Computed values

BiSbS3 in C2/m, sheet, 1 layer by HSE06@PBE → calculated min. direct gap 2.068 eV
zincblende indium monoantimonide, (110) slab, 13.7 Å thin film by WC → CBM depth below vacuum 3.94 eV; vs experimental value: electron affinity 4.59 eV (single crystal, (110) face, photoelectric threshold minus gap)
D022 titanium trialuminide, (100) slab, 5.7 Å thin film by WC → density of states within about 0.2 eV of the Fermi energy 0.870 states/eV per atom
Pd3CoV3TiSi4 in Pm, no. 6 by DFT-PBEsol → density of states within about 0.4 eV of the Fermi energy 0.738 states/eV per atom, spin polarization P close to the Fermi level 11.35 %, maximum local spin moment 0.425 μB, ΔE_mix vs. Pm TiV3Co4Si4 and Pm TiV3Pd4Si4 15.89 meV per atom